Calculated properties

DFT-HSE06 run on zinc(II) iodide, two-dimensional crystal finished: calculated electronic band gap = 3.04 eV
vdW-DF run on Hf4ZrS8Te2 (C2/m), at 0.5 GPa finished: density of electronic states g(E) within roughly 0.4 eV on either side of the Fermi level = 0.179 states/eV per atom